Calculated properties

Formula, Case, Method, Remark, net Ir atom uptake per ALD cycle at 100 °C [atoms/nm²], net Ir atom uptake per ALD cycle at 200 °C [atoms/nm²]
"AB-type thermal ALD process for Ir on Ir(211) (A = Ir(butadiene)Cp, B = O₃)", "doses: 10 Pa for 2 s then 100 Pa for 10 s, with 5 s purges", a mean-field microkinetic model on rev-vdW-DF2 (worse than guessing on published processes), "this model missed its lab check; every site acts as a step edge in the model; the precursor already loosens a ligand as it lands; the model has no sink for the precursor's carbon, so any that stays limits growth; crowding rests on a rough rule; saturation is unsure, as dense layers rebuild the surface; no growth of Ir, with solid IrO2 favoured; that may be false, as this functional puts deposition too far uphill", 0.0076, 0.00